Computed values

When a vacancy of Ga next to interstitial F in wurtzite GaN in P63mc (net spin 0 μB at charge -2 and 1 μB at charge -3) is calculated with DFT-HSE06 (remark: a lower electronic state was found; one charge is never the lowest (negative U); one vibration describes it poorly; such barriers missed their lab check, and real ones can be far lower), the electron capture barrier Eb (classical, CCD, initial charge state q = -2) is 0.97 eV. When a substitutional N impurity at the O site complexed with an In vacancy (NO–VIn) in bixbyite indium oxide in Ia-3, No. 206 (6-fold O-coordinated In site, mean distance 2.19 Å, total magnetic moment 1 μB for q = +3 and 0 μB for q = +2) is calculated with DD-r2SCAN (remark: it has rearranged away from the named sites; one charge is never the lowest (negative U); the same atoms are lower as another defect; such barriers missed their lab check, and real ones can be far lower), the electron capture barrier Eb (classical, CCD, initial charge state q = +3) is 0.52 eV and the Marcus barrier for electron capture in charge state +3 is 0.56 eV. We ran DD-r2SCAN on a substitutional N impurity at the O site complexed with a Ga vacancy (NO–VGa) in monoclinic gallium oxide (4 O around the Ga site (mean 1.84 Å) and 3 Ga around the O site (mean 1.91 Å), M = 1 μ_B for charge +3, 0 μ_B for charge +2, charge +2 in its metastable form) (remark: one charge is never the lowest (negative U); the same atoms are lower as another defect; it has rearranged away from the named sites; the host also self-traps holes; such barriers missed their lab check, and real ones can be far lower) and found that its classical hole capture barrier at charge +2 from the configuration coordinate diagram is 0.06 eV and its Marcus activation energy for hole capture by the defect in charge state +2 is 0.03 eV. When N on O's site in anatase TiO2 in I41/amd (net spin 1 μB at charge 0 and 0 μB at charge -1) is calculated with DFT-r2SCAN (remark: one charge is never the lowest (negative U); the host also self-traps holes; from an extrapolated curve; such barriers missed their lab check, and real ones can be far lower), the classical hole capture barrier at charge -1 from the configuration coordinate diagram is 0.00 eV. When a substitutional Cu impurity at the Si site (CuSi) in β-silicon carbide (net magnetization 2 μB (q = +1), 3 μB (q = 0)) is calculated with HISS (remark: the spin is unsure; such barriers missed their lab check, and real ones can be far lower), the classical hole capture barrier at charge 0 from the configuration coordinate diagram is 0.00 eV and the Marcus activation energy for hole capture by the defect in charge state 0 is 0.00 eV. When interstitial Mo (Mo_i) in α-alumina in R-3c, No. 167 (net magnetization 2 μB (q = +2), 1 μB (q = +1)) is calculated with DFT-HSE06 (remark: from an extrapolated curve; such barriers missed their lab check, and real ones can be far lower), the electron capture barrier Eb (classical, CCD, initial charge state q = +2) is 0.84 eV. We ran HISS on a substitutional Sc impurity at the Hf site complexed with interstitial Cu (Sc_Hf–Cu_i) in monoclinic hafnium oxide in P2_1/c, No. 14 (net magnetization 1 μB (q = +1), 0 μB (q = 0)) (remark: such barriers missed their lab check, and real ones can be far lower) and found that its electron capture barrier Eb (classical, CCD, initial charge state q = +1) is 1.05 eV and its Marcus barrier for electron capture in charge state +1 is 0.35 eV. When interstitial C in monoclinic ZrO2 in P21/c (net spin 1 μB at charge -1 and 0 μB at charge -2, in a metastable form at charge -1) is calculated with DD-r2SCAN (remark: one charge is never the lowest (negative U); such barriers missed their lab check, and real ones can be far lower), the electron capture barrier Eb (classical, CCD, initial charge state q = -1) is 0.38 eV and the Marcus barrier for electron capture in charge state -1 is 0.34 eV.